First-principles data

OsBiCaO₆ (P-31c)
functional: DFT-HSE06
calculated energy gap: 0.00 eV

ZnMg₂O₃ (Cmc2₁)
functional: DFT-r2SCAN
band-gap shift per unit pressure: 30.1 meV/GPa
calculated volume deformation potential of the band gap a_V: -3.97 eV
calculated volume deformation potential of the minimum direct band gap: -3.97 eV
hydrostatic bulk modulus: 132 GPa

AlPtGe (F-43m)
functional: DFT-r2SCAN
E_form: -0.69 eV/atom

LaAgSe2 (Cc)
functional: r2SCAN+rVV10
E_form: -1.43 eV/atom